- S substituting for Al at the coincidence interface of Al-terminated θ-CuAl2(001) with Ti(0001), substituting for Al 1.2 Å from the interface plane, towards the Ti, one solute atom per 1.08 nm², matched at 3:15 surface cells, rotated by 15°, Ti strained by 0.1% and -3.6%: DFT (r2SCAN) (remark: not checked against measurements; an idealized interface, with no sites tried inside the Ti; the partner has distorted; the host has moments that may be an artifact; the interface was relaxed in a higher electronic state; an atom of the other material was displaced; the solute relaxes over 1 Å off that site) segregation energy from substitutional solution in the CuAl$_2$ bulk (negative when the solute is bound) -2.57 eV
- substitutional Ru on the Al sublattice at the Σ5 (310)/[001] STGB in θ-CuAl$_2$, Al-site substitution at the loosest site, GB area per solute 0.91 nm²: DFT (r2SCAN) (remark: not checked against measurements; the solute relaxes over 1 Å off that site) segregation energy from substitutional solution in the CuAl$_2$ bulk (negative when the solute is bound) -0.69 eV
- Cu substituting for Al at the metastable form of the coincidence interface of Al-terminated θ-CuAl2(001) with Ta-terminated WC-type TaN(0001), 1 antisite/1.08 nm², 3:15 surface-cell match, twist angle 15°, strain in TaN of 0.1% and -3.7%: RPBE (remark: not checked against measurements; an idealized interface, with no sites tried inside the TaN; the clean interface may be only metastable) lowest segregation energy, referenced to a substitutional site in bulk CuAl$_2$ (negative values favour segregation) -0.21 eV
- S substituting for Al at the coincidence interface of Al-terminated θ-CuAl2(001) with O-terminated α-quartz SiO2(0001), substituting for Al 1.0 Å from the interface plane, one solute atom per 1.08 nm², matched at 3:5 surface cells, rotated by 15°, SiO2 strained by 3.5% and -0.4%: DFT (r2SCAN) (remark: not checked against measurements; an idealized interface, with no sites tried inside the SiO2; the partner has distorted; the solute relaxes over 1 Å off that site) segregation energy from substitutional solution in the CuAl$_2$ bulk (negative when the solute is bound) -1.07 eV
- Cl substituting for Al at the coincidence interface of Al-terminated θ-CuAl2(001) with TiN(001), area per solute 0.72 nm², supercell with 1:4 surface cells, rotation angle 0°, in-plane strains in TiN of 0.3% and 0.3%: DFT (PBEsol) (remark: not checked against measurements; an idealized interface, with no sites tried inside the TiN; the solute relaxes over 1 Å off that site) lowest segregation energy, referenced to a substitutional site in bulk CuAl$_2$ (negative values favour segregation) -0.58 eV